| Crystal | Symmetry | Method | Density of states within about 0.4 eV of the Fermi level [states/eV per atom] |
|---|---|---|---|
| La₄Ni₃Sb₈ | Fmm2, No. 42 | HSEsol | 0.378 |